Calculated properties

Q: What does SevenNet-l3i5 (machine-learned potential) give for AlIn2N2P (Imm2) (remark: without LO-TO splitting)?
A: The top zone-centre optical mode is 597 cm-1.